First-principles data

Task: estimate the LDA on r²SCAN+rVV10 geometries result for a free-standing (-111) film of 6 cation layers cut from monoclinic (P21/c) ZrO2 (with 2 H2O taken up on each face, doped with 1 La for Zr and 1 interstitial H per 44 Å² cell, dopants in the second cation layer) (remark: not checked against measurements).
Answer: energy to dissolve hexagonal La2O3 along with H2O in the host and precipitate monoclinic ZrO2 0.247 eV per La

Q: What does PBEsol on r²SCAN+rVV10 geometries give for a free-standing (001) film of 6 cation layers cut from monoclinic (P21/c) Hf0.5Zr0.5O2 (Hf and Zr in alternate planes, 2×1 cell, bare, doped with 1 La for Hf and 1 interstitial H per 53 Å² cell, dopants in the second cation layer at the face with the lower vacuum level before doping) (remark: not checked against measurements; includes a move of the H to the surface)?
A: The energy to dissolve hexagonal La2O3 along with H2O in the host and precipitate monoclinic HfO2 is 0.136 eV per La and the change with doping in E_vac(high) − E_vac(low), with high and low denoting the faces as ranked before doping is 0.28 eV.

Q: What does r²SCAN on r²SCAN+rVV10 geometries give for a free-standing HfO2 slab (parent phase: antipolar orthorhombic Pbca, orientation: (001), cation layers: 6) (a × b × c = 10.0 × 5.2 × 5.0 Å for indexing, unterminated, 1 La_Hf and 1 H_i in a 52 Å² surface cell, dopants in the surface-most cation layer) (remark: not checked against measurements)?
A: The energy to dissolve hexagonal La2O3 along with H2O in the host and precipitate monoclinic HfO2 is -2.300 eV per La and the doping-induced change in the vacuum level difference (dopant-side surface minus opposite surface) is -1.39 eV.

Q: What does r²SCAN on r²SCAN+rVV10 geometries give for the 6-cation-layer CeO2(111) slab (fluorite, Fm-3m) in vacuum (1×2 cell, bare, 2 La and 1 V_O per 102 Å² cell with La substituted for Ce, dopants in the middle layers) (remark: not checked against measurements)?
A: The solution energy (taking up hexagonal La2O3 and giving off fluorite CeO2) is 0.209 eV per La and the doping-induced change in vacuum-level offset (absolute value) is 0.12 eV.

Q: What does PBEsol on r²SCAN+rVV10 geometries give for a freestanding anatase-phase (I41/amd) TiO2 nanosheet with (101) faces and 6 cation layers (unterminated 2×1 slab cell, 39 Å², 1 La replacing Ti with 1 H at interstitial sites, dopants in the middle of the slab) (remark: not checked against measurements)?
A: The solution energy (taking up hexagonal La2O3 and H2O and giving off rutile TiO2) is 1.238 eV per La and the doping-induced change in vacuum-level offset (absolute value) is 0.09 eV.